Calculated properties

- GaN (P63mc) with Sn on 1.39% of the N sites (6.1×10²⁰ cm⁻³), periodic array of neutral dopants, at the undoped r2SCAN lattice, no spin-orbit coupling: r2SCAN meta-GGA (remark: not checked against measurements) calculated lowest minority-spin in-gap impurity band centre, E − E_VBM 1.30 eV, calculated EIB,bottom − EV for the lowest minority-spin impurity band in the gap 1.25 eV, calculated upper edge of the lowest minority-spin in-gap impurity band above the VBM 1.32 eV, filling of the lowest minority-spin dopant-induced band in the energy gap 100 %, localization on Sn of the lowest minority-spin impurity band in the gap 33 %, projection of the lowest minority-spin in-gap impurity band onto the atoms adjacent to Sn 23 %